Crystal  Case  Functional  Remark  Core-level V 2p binding-energy shift (relative to vanadium (V, which isn't a vacancy) on Si's site at charge +1) [eV]
4H-silicon carbide  sulfur atom occupying a carbon lattice site complexed with a vanadium atom occupying a silicon lattice site, 4H polytype, charge +3, on the C site with 4 Si at 1.89 Å and the Si site with 4 C at 1.88 to 1.89 Å, atom: V with 4 C at 1.90 to 2.19 Å, 1 S at 2.47 Å and 3 Si at 2.58 to 2.59 Å, part of the defect  HSE06 ΔSCF on r2SCAN geometries  such values missed their lab check, which had only other elements  0.75